First-principles data

GaSb, (110) facet, film thickness 17.3 Å by rVV10 (remark: doubtful: it includes the strain energy of another functional's geometry) -> E_surf 0.61 J m-2
zinc-blende AlN, (110) facet, film thickness 7.7 Å by PBEsol -> CBM depth below vacuum 3.21 eV [experiment: AlN (phase not stated): electron affinity = 1.9 eV (clean surface, approximate)]
Mg2Si (Fm-3m), Ag_{Mg}, 1-in-32 replacement by PBE -> calculated largest Eg near the Fermi energy 0.239 eV, calculated electronic gap between occupied and empty levels 0.000 eV [experiment: undoped Mg2Si (antifluorite, Fm-3m): band gap = 0.77 eV (0 K, indirect)]
ordered PbS0.5Te0.5 (R-3m) by r²SCAN -> atomic volume 30.5 Å3/atom
RbAuIBr2 (P-1) by PBE -> calculated electronic band gap 0.20 eV
In3Ga2AlP6 (P3m1), neutral V_{P} (site 2 of 6), 36-atom supercell by PBEsol (remark: doubtful: the moment doesn't fit the electron count, so bands are partly filled on this k-mesh) -> M_tot per cell 0.559 μ_B, largest on-site spin moment 0.053 μ_B
Al2PAs (R3m), neutral P interstitial, under +1.2% of biaxial strain in the (0001) plane ({111} on the underlying cubic axes), 28-atom cell by r2SCANh -> calculated electronic gap between occupied and empty levels 0.817 eV, M_tot per cell 0.999 μ_B, largest on-site spin moment 0.175 μ_B
Ag2MgGeTeS3 (Cc) by LDA (remark: doubtful: it includes the strain energy of another functional's geometry) -> enthalpy of mixing ΔH_mix from the Ama2 end members Ag2MgGeS4 and Ag2MgGeTe4 13.14 meV/atom
CuPt-ordered In0.5Ga0.5Sb (R3m), As_{Sb} (next to 3 Ga and 1 In), 1-in-14 replacement by LDA -> lattice constant a 4.403 Å, c 21.66 Å, average of the 4 shortest interatomic distances from the doping site 2.554 Å, relative change in volume per atom -1.459 %
LaAu2Si2 (I4/mmm) by r²SCAN -> electronic density of states near the Fermi level (within about 0.2 eV) 0.266 states/eV per atom
CuPt-ordered GaAs0.5Sb0.5, (11-20) facet, film thickness 8.3 Å by PBEsol -> ionization potential 4.73 eV
Li4Mg3Bi (Im-3m) by r²SCAN -> bulk elastic modulus 29 GPa